Task: estimate the r2SCAN meta-GGA result for GaAl5 (#164).
Answer: unit-cell edge length a 2.831 Å and c-axis length 13.87 Å

Q: What does r2SCAN meta-GGA give for CaCo5Zn7 (#5)?
A: The unit-cell edge length a is 9.841 Å, the cell parameter along the b axis is 8.630 Å and the c-axis length is 4.883 Å.

Q: What does r2SCAN meta-GGA give for the point defect Si_{Al} (site 1 of 3) in InAl5 (#123) (substitution level 1/20) (remark: doubtful: the k-mesh, or the interpolation on it, may be too coarse)?
A: The unit-cell edge length a is 2.919 Å, the c-axis length is 12.34 Å and the average distance from the impurity site to the 12 nearest atoms is 2.809 Å.

Task: estimate the r2SCAN meta-GGA result for Sr2Pd3ZnSi4 (#21).
Answer: unit-cell edge length a 6.032 Å, cell parameter along the b axis 6.039 Å and c-axis length 10.18 Å

Task: estimate the r2SCAN meta-GGA result for Co substituting for Cr (12-fold site) in Cr (Pm-3n) (1 in 32).
Answer: unit-cell edge length a 4.501 Å, average distance from the impurity site to the 12 nearest atoms 2.510 Å and relative variation of the volume per atom -0.520 %

Q: What does DFT (PBEsol) give for CaMg2Y3 (#123)?
A: The unit-cell edge length a is 3.747 Å and the c-axis length is 12.57 Å.

Task: estimate the r2SCAN meta-GGA result for Ta3GeN (Cmcm).
Answer: unit-cell edge length a 3.332 Å, cell parameter along the b axis 10.47 Å and c-axis length 8.177 Å

Q: What does r2SCAN meta-GGA give for ZrIrGa2 (Cmcm)?
A: The unit-cell edge length a is 4.232 Å, the cell parameter along the b axis is 9.734 Å, the c-axis length is 6.451 Å, the mass density is 10.57 g/cc, the mean nearest-neighbor separation is 2.597 Å and the minimum atomic pair distance r_min is 2.535 Å.

Q: What does r2SCAN meta-GGA give for Sn5As4P (#139)?
A: The unit-cell edge length a is 4.037 Å, the c-axis length is 28.63 Å, the mass density is 6.576 g/cc, the mean nearest-neighbor separation is 2.829 Å and the minimum atomic pair distance r_min is 2.779 Å.

Experiment gives AgCu (amorphous) a density of 9.75 g/cm³ (metallic glass).
Q: What does r2SCAN meta-GGA give for AgCu (#129)?
A: The unit-cell edge length a is 2.864 Å, the c-axis length is 14.03 Å, the mass density is 9.896 g/cc, the mean nearest-neighbor separation is 2.620 Å and the minimum atomic pair distance r_min is 2.461 Å.

Q: What does r2SCAN meta-GGA give for Ca substituting for Ba in Ba2Au (I4/mmm) (1 in 18)?
A: The unit-cell edge length a is 4.039 Å, the c-axis length is 15.16 Å, the average distance from the impurity site to the 9 nearest atoms is 3.609 Å and the relative variation of the volume per atom is -1.732 %.

Q: What does HSE06 hybrid DFT give for the point defect Sc_{Lu} in lutetium pyrosilicate (#12) (25% Sc doping)?
A: The unit-cell edge length a is 6.702 Å, the cell parameter along the b axis is 8.773 Å, the c-axis length is 4.715 Å, the average distance from the impurity site to the 6 nearest atoms is 2.139 Å and the relative variation of the volume per atom is -2.399 %.

Q: What does r2SCAN meta-GGA give for the point defect Bi_{In} in Pd3In (#221) (substitution level 1/8)?
A: The unit-cell edge length a is 4.010 Å, the average distance from the impurity site to the 12 nearest atoms is 2.863 Å and the relative variation of the volume per atom is 0.868 %.

In the lab, ZnSe (F-43m) shows a = 5.668 Å (300 K).
Task: estimate the r2SCAN meta-GGA result for zinc selenide.
Answer: unit-cell edge length a 17.00 Å

Q: What does r2SCAN meta-GGA give for the point defect Au_{Si} in barium disilicide (#191) (12.5% Au doping)?
A: The unit-cell edge length a is 4.194 Å, the c-axis length is 5.080 Å, the average distance from the impurity site to the 3 nearest atoms is 2.436 Å and the relative variation of the volume per atom is 2.745 %.

Q: What does r2SCAN meta-GGA give for SrPt6Ga4 (#187)?
A: The unit-cell edge length a is 7.321 Å and the c-axis length is 3.966 Å.